Calculated properties

According to DFT (PBEsol), the band of the antisymmetric Si-N stretch of NH bonded to two Si (one mode per cell) at the reacting site after the step N-H* + Si(nPr)(OMe)3 → N-Si(nPr)(OMe)2* + MeOH on β-phase Si₃N₄ (0001) surface with areal densities of 6.0 NH₂/nm² and 6.0 NH/nm² (supercell cross-section 1.5 nm²) (remark: the product may have lower forms) has a mean internuclear distance r of the bonds taking part in the stretch of 1.722 angstrom.
According to HSE06 on r²SCAN geometries, the nearest metal to an H on metal at interstitial H (charge -1) in amorphous indium gallium zinc oxide with an atomic ratio of In:Ga:Zn = 4:1:1 (remark: such values missed their lab check; a learned potential made the glass; some sites include a lasting rearrangement of the glass; most sites probably have a lower form) has an average magnitude of C_Q(⁶⁷Zn) over 10 such Zn sites of 25.7 MHz, a lower end of the range of ⁶⁷Zn C_Q magnitudes across 10 sites occupied by zinc of 18.1 MHz, a 10-site maximum of the magnitude of C_Q = eQV_zz/h for Zn-67 where the atom in question is Zn of 40.8 MHz, a 1σ variation over 10 Zn sites in the unsigned ⁶⁷Zn NMR quadrupolar coupling C_Q of 7.4 MHz, a mean absolute value of C_Q(Zn-67) over the 7 sites bonded to 3 O plus 1 H of 26.6 MHz and a mean absolute value of C_Q(Zn-67) over the 3 sites bonded to 4 O plus 1 H of 23.4 MHz.
At the ωB97M-V//ωB97X-D3(BJ) level, the gas-phase reaction Hf(MeCp)2(CH3)2 + SiF(OH)(OSiH3)2 → Hf(OSiF(OSiH3)2)(MeCp)(CH3)2 + MeCpH (second reactant: a molecular model of a silanol beside a fluoride; surface modeled: silica; MeCpH: 1-methylcyclopentadiene) shows an Eckart tunnelling factor κ at 100 °C for the highest TS of 2.9, an Eckart tunnelling factor κ at 200 °C for the highest TS of 1.9, an Eckart tunnelling factor κ at 300 °C for the highest TS of 1.5 and an Eckart tunnelling factor κ at 400 °C for the highest TS of 1.4.
At the hybrid DFT (HSE06) level, Y on C's site in Si2CN4 in Aea2 shows an Y–N nearest-neighbour bond length for charge 0 of 2.00 angstrom, a displacement of Y from the lattice site in charge state 0 of 1.73 angstrom, an Y–N nearest-neighbour bond length for charge -1 of 1.99 angstrom and a displacement of Y from the lattice site in charge state -1 of 1.80 angstrom.
At the PBE0-D3(BJ)/SMD//B3LYP-D4 level, the Si-O bond-breaking step in wet etching of low-k SiCOH (modeled by the Si(CH₃)(OH)₂-OSi(OH)₃ cluster) by aqueous HF₂⁻ (extra explicit waters: 3, etchant: 1 M, mechanism: associative) (remark: this method missed its lab check) shows a ΔG(separated reactants → reactant complex) at 25 °C of -8.3 kJ mol⁻¹.
According to r²SCAN with semicore states, an O atom (bonded to 1 In and 2 Zn at 1.84 to 2.13 Å) in amorphous indium gallium zinc oxide with an atomic ratio of In:Ga:Zn = 1:1:4 (quenched, defect-free, sample ID 5) (remark: such values missed their lab check; a learned potential made the glass) has a nuclear quadrupole coupling constant C_Q of ¹⁷O of 5.37 MHz.
At the harmonic transition-state theory on RPBE//rev-vdW-DF2 level, the decomposition of surface-bound AlBr₂ to surface-bound AlBr and bromine adatom on W(110) shows a log10 of the reverse rate coefficient in s⁻¹ per surface site at 300 °C, for unit coverages of the reacting species of 8.8.
At the r²SCAN on r²SCAN+rVV10 geometries level, a C atom (in C6H16NSi; bonded to H, N and 2 C; one of 2 alike) of reacted SiH3(NiPr2) (split into C6H16NSi (on Cu and O) and H (on Cu)) on bare Cu2O(111) (coverage 0.81 per nm²) (remark: another termination may be more stable; the surface is metastable, as it has a lower form; includes a rearrangement of the slab; other products may be lower; less sure, as electrons probably drifted into a level that the hole pulls down) shows a C Bader charge (core-hole state, incl. hole charge) of -0.75 e and a Bader electron gain ΔN of the adsorbate in response to core ionization (overestimates the transferred charge) of 0.20.
At the HSE06 on r²SCAN geometries level, an O atom (bonded to 1 In and 3 Ga; to 1 In and 2 Ga without the defect; 2.40 Å from the defect) at an O vacancy with one H 2.7 Å away (charge -1; as H on metal; the missing O was bonded to 1 In and 2 Ga; the metals nearest to the vacant site are Ga at 0.8 Å, In at 2.3 Å, Ga at 2.8 Å, Ga at 3.2 Å and Ga at 3.5 Å) in a-InGaO (In:Ga = 1:2) (remark: such values missed their lab check; a learned potential made the glass; metals trap two of the electrons, and in HSE06 such forms are almost never as stable as charge +1) shows a nuclear quadrupole coupling constant C_Q of ¹⁷O of 4.45 MHz.
According to r²SCAN+rVV10, a shorted capacitor of tetragonal (P4mm) PbZr0.5Ti0.5O3 (001) between TiC(001) electrodes (17 cation planes thick, ending in PbO, ordered alloy, rock-salt TiC strained to fit the film, abrupt single-domain model) (remark: this method missed its lab check; the electrode is strained by up to 7.7%; a band edge is near the Fermi level in r2SCAN+rVV10, so carriers may spill into the film; includes any change in the interface's bonding) has a Φn(P away from electrode) − Φn(P toward electrode) of 1.41 eV and a screening length λ_eff of 0.087 angstrom.
According to DD-PBE0 on HSE06 geometries, the As–Li complex (As_N–Li_Ga) in gallium nitride (charge +1, spin 1/2, about C1 symmetry, nucleus: Ga with 4 N at 1.91 to 2.26 Å and 1 Li at 2.51 Å, 4.02 Å from the atom with the most spin) (remark: a lower, rearranged state exists; the isotropic part lacks core polarization) has an isotropic hyperfine parameter a(⁶⁹Ga) of 15.6 MHz and a ⁶⁹Ga anisotropic hyperfine parameter b (A∥ = a + 2b) of 2.20 MHz.
According to r²SCAN with HSE06 band edges, interstitial Au in tetragonal BaTiO3 in P4mm (remark: the perfect host is probably unstable at 0 K; a lower state may be missing) has a zero-phonon transition energy for hole capture by the q = +1 defect of 2.29 eV.
At the optB88-vdW on rev-vdW-DF2 geometries level, an ordered monolayer of the carboxylic acid C12H25NO2 (R-COOH → RCOO* + ½ H2, R = 11-aminoundecyl) on bare Rh(111) (4.6 molecules per nm², 2 per cell) (remark: not checked against measurements; noisy by about 0.05 eV) shows a work function of the surface without the monolayer of 5.47 eV.
At the DFT (PBEsol) level, a Pd-for-C substitution in 4H-silicon carbide (4H phase, neutral defect on the C h site) (remark: from a small supercell, whose images affect the defect strongly) shows an on-site force constant of Pd along the softest direction of 13.1 eV/Å², an on-site force constant of Pd along the intermediate principal axis of 14.6 eV/Å² and an on-site force constant of Pd along the stiffest direction of 23.0 eV/Å².
At the ωB97M-V/C-PCM//B3LYP-D4 level, the aqueous Si(NH₂)₃-OSiH₃ + H₃PO₄ + H₃O⁺ reaction (Si–O cleavage, silicon oxynitride cluster model) (3 extra explicit H2O, [preassociated etchant] = 1 M, associative mechanism) (remark: this method missed its lab check; probably overstates the barrier, as another protonated group would leave first) shows a ΔG‡ at 25 °C (maximum rise in G from the reactants or any prior minimum) of 84.6 kJ mol⁻¹ and a common logarithm of the transition-state theory (TST) rate per bond per second with 1 molar pre-associated etchant at 25 °C of -2.0.
According to hybrid DFT (HSE06), a Si dangling bond (backed by three Si, a centre of the Pb family) with N in place of the Si near the interface of Si₂N₂O on a Si(001) substrate (0.9 Å deep in Si, measured from interface 1) (remark: one site in one model; this method missed its lab check) has a Fermi-contact term A_iso for Si-29, atom of highest spin density, q = -1 of -300.8 MHz.
According to DFT (r2SCAN), an O atom (bonded to 2 In, 1 Ga and 1 Zn; 3.91 Å from the defect) at an O vacancy with one H 2.4 Å away (charge -1; as H on metal; the missing O was bonded to 1 In, 1 Ga and 2 Zn; the metals nearest to the vacant site are Zn at 1.5 Å, Zn at 1.6 Å, In at 2.0 Å, Ga at 3.0 Å and Ga at 3.6 Å) in amorphous indium gallium zinc oxide with an atomic ratio of In:Ga:Zn = 1:1:2 (remark: such values missed their lab check; a learned potential made the glass; it may ionize in a larger cell; metals trap two of the electrons, and in HSE06 such forms are almost never as stable as charge +1; includes a lasting rearrangement of the glass) has a nuclear quadrupole coupling constant C_Q of ¹⁷O of 2.25 MHz and a quadrupolar asymmetry parameter ηQ of 0.76.
According to TASK, interstitial N near the interface of amorphous SiO2 on amorphous InGaZnO4 (1.8 Å into the amorphous InGaZnO4 from interface 2, bonded to 1 Ga + 2 O at charge +3, bonded to 1 In + 1 O + 1 Si + 1 Zn at charge -1) (remark: one site in one model; the glass itself may hold the carrier; includes a wider rearrangement of the stack; its depth differs with its charge; the same calculation in HSE06 missed its lab check) has a 0/-1 CTL referenced to the VBM of amorphous InGaZnO₄ of 2.44 eV.
At the DFT (r2SCAN) level, W-substituted rutile GeO₂ (P42/mnm) ([W] = 1.5×10²¹ cm⁻³, 4.17% of Ge sites) (periodic array of neutral dopants, at the undoped r2SCAN lattice, site symmetry mmm) (remark: not checked against measurements; another form is close in energy, and other methods may prefer it) shows a mean W nearest-neighbour bond length of 1.984 angstrom, a minimum nearest-neighbour distance of W of 1.966 angstrom, a length of the longest bond between tungsten and its nearest neighbours of 1.993 angstrom, a shift of W away from its nominal lattice site of 0.00 angstrom, a net magnetic moment per dopant of 1.93 μ_B and a mean bond distance between the atom to be replaced and its first neighbours in the perfect host crystal of 1.888 angstrom.
According to r²SCAN with HSE06 band edges, interstitial Mo in rutile TiO2 in P42/mnm (remark: a lower state may be missing; less sure for a partly filled d or f shell; an unsure finite-size correction; the host's gap is unsure; the guest may have taken a host atom's site) has a (+6/+4) thermodynamic transition level above the valence band edge of 2.31 eV and a (+6/+4) thermodynamic transition level below the conduction band edge of 1.07 eV.
At the r²SCAN molecular dynamics level, the recoil ejection of O from the surface of monoclinic HfO₂(1̄11) hydroxylated with 2.3 nm⁻² terminal OH and 2.3 nm⁻² bridging OH (one trajectory with 10.97 eV imparted along the outward normal to O lying 1.75 Å below the uppermost atom and held to the surface by 3 O-Hf bonds, 1.31 nm² surface cell at 0 K) shows an O height change z(4.77 fs) − z(0) of 0.54 angstrom, an O height change z(10.07 fs) − z(0) of 1.07 angstrom, an O height change z(15.37 fs) − z(0) of 1.51 angstrom, an O height change z(23.38 fs) − z(0) of 2.04 angstrom, an O height change z(32.38 fs) − z(0) of 2.53 angstrom and an O height change z(42.88 fs) − z(0) of 3.03 angstrom.
At the DFT (r2SCAN) level, Ga interstitial in a-TiN (optimized from starting points in the largest free-volume pockets, avg. over sites) (remark: a learned potential made the glass) shows an atoms-in-molecules (AIM) charge on Ga in its relaxed site of -0.06 e, an atoms-in-molecules (AIM) volume of Ga at its stable site of 16.1 Å3, a local magnetic moment of Ga in the relaxed position of 0 μ_B and a distance from Ga to its nearest neighbor at rest of 1.99 angstrom.
According to DFT (PBEsol), the band of the rock of CH3 bonded to C (mixed with the C-C stretch of CH3 bonded to C; the highest in wavenumber of 8 such; 2 modes per cell) at the reacting site after the step SiH3(NiPr2) → SiH3* + NiPr2* on Mo(110) (clean) (supercell cross-section 1.1 nm²) (remark: such values missed their lab check in r2SCAN+rVV10; the product may have lower forms) has an intensity-weighted harmonic frequency ΣI_iω_i/ΣI_i of 1142 1/cm.
According to r²SCAN+rVV10, the band of the C-C stretch of CH3 bonded to C (the highest in wavenumber of 3 such; 3 modes per cell) at the reacting site after the step Si-H* + Hf(NEt2)4 → Si-Hf(NEt2)3* + HNEt2 on Si(100)-(2×1):H with one H bonded to each Si of every dimer (supercell cross-section 1.2 nm²) (remark: the product may have lower forms) has a lowest harmonic frequency in the band of 1044 1/cm and a ν̃_harm of the band's highest-wavenumber component of 1062 1/cm.
At the RPBE//r²SCAN+rVV10 level, the reaction SiH3* + H* → SiH2* + H2(g) (elimination from an adsorbed fragment; the group's H leaves with the other site's H) at neighbouring atoms of two dimers in one row (Ge-SiH3 and Ge-H) on 2×1-reconstructed Ge(001), otherwise H-terminated (periodic surface cell, 2.56 nm²) (remark: not checked against measurements) shows a reverse activation barrier measured from the adsorbed final state of 1.38 eV.
At the r²SCAN-D4/SMD//B3LYP-D4 level, the Si–O bond cleavage of Si(OH)₃–OSi(CH₃)₃ by HF together with H₃O⁺ in aqueous solution (cluster model of a silylated oxide or low-k dielectric film) (3 extra explicit H2O, [preassociated etchant] = 1 M, associative mechanism) (remark: this method missed its lab check; the change with temperature is unreliable) shows a common logarithm of the transition-state theory (TST) rate per bond per second with 1 molar pre-associated etchant at 80 °C of 2.0.
According to r²SCAN with semicore states, an O atom (bonded to 2 In and 2 Zn at 1.99 to 2.11 Å) in amorphous In-Zn oxide (In:Zn = 1:2) (defect-free, quenched sample 6) (remark: such values missed their lab check; a learned potential made the glass; the sign means little, as η is near 1) has a nuclear quadrupole coupling constant C_Q of ¹⁷O of 2.61 MHz.
According to rev-vdW-DF2//r²SCAN+rVV10, the reaction O-ZnCl* + H → O-Zn* + HCl (ligand's removal by a hydrogen atom; following O-H* + ZnCl2 → O-ZnCl* + HCl; the grafted Zn is bonded to one O and one OH of the surface) on silanol-terminated SiO₂(101) in the α-cristobalite structure, αOH = 4.9 OH/nm² (single silanols only) (periodic surface cell, 1.63 nm²) (remark: not checked against measurements) has an activation energy from the adsorbed state of 0.16 eV, an ETS relative to separated reactants of 0.12 eV, a reverse activation barrier measured from the adsorbed final state of 0.61 eV and an overall activation energy, largest rise from any state to a later one, with desorption included of 0.54 eV.
At the DFT (r2SCAN) level, wz-ZnS with a cation-site Ca concentration of 16.7% (0 GPa, one Zn₄₀Ca₈S₄₈ quasirandom supercell, spatially uniform +P to −P switching through P6_3/mmc) (remark: not checked against measurements) shows a barrier height for polarization switching of 241.5 meV per formula unit, an energy of the polarization-reversed state with respect to the starting state, for a fixed dopant arrangement of 1.0 meV per formula unit and a half of the polarisation reversal 2P_s along the c-axis of 56.9 μC/cm².
According to hybrid DFT (HSE06), a regular Si–Si bond with an extra F near the interface of SiO₂ on Si₀.₅Ge₀.₅(001) at its own relaxed lattice constant (0.7 Å deep in Si₀.₅Ge₀.₅, measured from interface 2) (remark: one site in one model) has a net spin magnetic moment in charge state 0 of 1 μ_B, a nearest-neighbor distance of the F atom, to Si, charge state 0 of 1.623 angstrom, a net atomic charge on the F atom from IAO population analysis, charge state 0 of -0.55 e and a largest atomic Hirshfeld spin population, on Si, charge state 0 of 0.49 μ_B.
At the r²SCAN+rVV10 level, a top Hf atom (originally bonded to 6 F; already out on the surface, 6.3 Å from its lattice site) carrying 1 TMEDA (TMEDA = tetramethylethylenediamine) on F-covered monoclinic HfO₂(1̄11), 18.3 F atoms/nm² (rebuilt surface geometry, in-plane cell area 1.31 nm²) (remark: the surface has many rebuilt forms, and lower ones may exist; the surface is metastable, as it has a lower form) shows a QTAIM charge of the Hf atom of 2.79 e, a combined Bader charge of the ligands of 0.29 e, an outward displacement of the Hf atom of -0.27 angstrom, a shortest bond distance from the Hf atom to the surface of 2.13 angstrom and a number of surface atoms still bonded to the Hf atom of 3.
According to hybrid DFT (HSE06), the C–F complex (C_O–F_O) in corundum (alumina) (charge 0, spin 1/2, about C1 symmetry, nucleus: Al with 4 O at 1.82 to 2.08 Å and 1 C at 1.97 Å, 1.97 Å from the atom with the most spin) (remark: the isotropic part lacks core polarization) has a smallest-magnitude principal value of the ²⁷Al hyperfine tensor of 61.0 MHz, a principal ²⁷Al hyperfine coupling of second-largest magnitude of 62.3 MHz and a ²⁷Al principal hyperfine constant Aii (largest in magnitude) of 88.4 MHz.